Calculated properties

Sr3IrN3 (#176), neutral native iridium interstitial, 28-atom cell
functional: r2SCAN meta-GGA
density of states N(E) averaged over approximately E_F ± 0.4 eV: 0.551 states/eV per atom

Ba3PdSn3 (P-1)
functional: DFT (PBEsol)
density of states N(E) averaged over approximately E_F ± 0.4 eV: 0.609 states/eV per atom

Sr4SiGeO8 (#7)
functional: MS0
remark: doubtful: it includes the strain energy of another functional's geometry
ΔH_mix relative to Sr2SiO4 (P21/c) and Sr2GeO4 (P21/c): 3.659 meV/atom

Al4PAs3 (P3m1), (11-20) surface, 4.0 Å film
functional: HSE06 hybrid DFT
theoretical E_gap: 2.79 eV